Compound  Symmetry  Case  Method  Remark  Result
dissociation of adsorbed Al(CH$_{3}$)$_{2}$Cl into adsorbed Al(CH$_{3}$)$_{2}$ and Cl on Al/Rh-terminated RhAl(110) with 11.9 preadsorbed F atoms per nm²  -  1.01 nm² cell  harmonic transition-state theory on RPBE//rev-vdW-DF2  the layer has a lower arrangement that the search missed; the surface itself rearranges; may include a further rebuilding of the surface; any barrier to entering the layer is left out; may be too fast, as any rise to the separated fragments isn't counted  log₁₀ of the reaction probability per gas-surface collision at 300 °C, without blocking by the layer -6.4
wurtzite GaN with Zn on 12.5% of the cation sites and Ge on 12.5% of the cation sites  -  stress-free, one quasi-random Ga36Zn6Ge6N48 cell, lowest unconstrained path found for polarization reversal in 48 formula units  HSE06 on r2SCAN+rVV10 geometries  -  theoretical energy gap (at the transition state) 2.27 eV
MgZnSe2  P-4m2  Al on Mg's site, an ordered alloy  DD-RSH-CAM  this method missed its lab check  most positive stable charge 1 e; minimum stable charge q$_{min}$ 0.00 e
Si dangling bond back-bonded to one Ge, one O and one Si near the interface of HfO$_{2}$/SiO$_{2}$ on Si$_{0.75}$Ge$_{0.25}$(001) pseudomorphically strained to Si  -  0.6 Å into the Si0.75Ge0.25 from interface 1, the upper (001) face of Si0.75Ge0.25 against SiO2, total charge 0, reaction: Si• + H2O → Si-OH + H  r2SCAN + harmonic transition-state theory  one path at one site in one model; the released atom ends up bonded, not free; an end point may not be fully relaxed; the products have a lower arrangement; only H's modes are counted; no tunnelling; not checked against measurements  k$_{H}$/k$_{D}$ for the reverse reaction at 125 °C 1.9; k$_{H}$/k$_{D}$ for the reverse reaction at 400 °C 1.6
single zinc adatom at the B-type step edge, with its triangular microfacet, on aluminum (111)  -  -  RPBE  -  energy at the lower step edge relative to the terrace -0.474 eV
Li-Si co-doped wurtzite AlN with 4.17% Li and 8.33% Si on the cation sites  -  stress-free, one quasi-random Al42Si4Li2N48 cell, uniform polarization reversal through the layered hexagonal structure  r2SCAN+rVV10  not checked against measurements  switching barrier E$_{b}$ 230.6 meV per formula unit; reaction energy of polarization switching, E$_{final}$ − E$_{initial}$, without dopant rearrangement -3.2 meV per formula unit; spontaneous polarization P$_{s}$ (half the switched charge along c) 135.9 μC cm⁻²
hexagonal boron nitride  -  C substituting for B paired with antisite N on the B sublattice (CB–NB), at the measured lattice, charge -1, C1 symmetry, atom: the defect's N, with 2 N as neighbours  r2SCAN  the structure may be metastable in r2SCAN  maximum eigenvalue of the atom's 3×3 on-site Hessian block (all other atoms frozen) 28.6 eV/Å²; on-site force constant along the intermediate principal axis (all other atoms fixed) 23.5 eV/Å²; smallest eigenvalue of the on-site force-constant matrix with all other atoms held fixed 8.43 eV/Å²
(Zn, Ge) co-doped layered hexagonal AlN with 12.5% Zn and 12.5% Ge on the cation sites, layers held flat  -  stress-free, one quasi-random Al36Zn6Ge6N48 cell  r2SCAN+rVV10  not checked against measurements  unit-cell parameter a 3.302 Å; lattice constant c 4.257 Å
CH3CHCH2 adsorbed on Si-terminated Mo5Si3(110)  -  -  RPBE//rev-vdW-DF2  the same calculation in rev-vdW-DF2 missed its lab check  adsorption energy E$_{ads}$ (negative = bound) -0.69 eV; formation energy (reference species: CH$_{4}$(g), H$_{2}$(g)) 2.34 eV
ordered Hf$_{0.5}$Zr$_{0.5}$O$_{2}$  Pc, monoclinic  Al substituting for Hf paired with an interstitial H atom ($\mathrm{Al_{Hf}}$–$\mathrm{H_{i}}$), polar orthorhombic phase, Hf and Zr in alternate (001) planes, charge -1, spin 1/2, about C1 symmetry, nucleus: Zr with 7 O at 2.07 to 2.25 Å, 3.54 Å from the atom with the most spin  HSE06  not checked against measurements; this charge is never the stable one  ⁹¹Zr quadrupole coupling constant C$_{Q}$ -25.5 MHz; quadrupolar asymmetry parameter η$_{Q}$ 0.34
bare rutile GeO2(110)  -  ordered monolayer of the alcohol C12H26O (R-OH → RO* + H*, R = dodecyl, H* on a surface anion), 3.74 molecules per nm², 2 per cell  r2SCAN+rVV10 on rev-vdW-DF2 geometries  not checked against measurements; sensitive to the slab's thickness; protons moved, so the layer isn't quite the equation's product  average reaction energy per adsorbate (uncoated surface and gas as reference, negative = favourable) -2.59 eV
orthorhombic-phase Hf$_{0.5}$Zr$_{0.5}$O$_{2}$ with TiN(111) top and bottom electrodes and 5.6 O atoms added per nm²  -  N atom (bonded to 6 Ti at 2.06 to 2.16 Å; 3.0 Å from the defect's centre; 1.1 Å into the electrode from the electrode's outer plane that the polarization points towards) at Cl on O's site (1.5 Å into the orthorhombic Hf0.5Zr0.5O2 from the electrode's outer plane that the polarization points towards) in a stack  r2SCAN  one small model of the interface; the oxide has a head-to-head domain wall  ground-state atoms-in-molecules (AIM) charge on N -1.84 e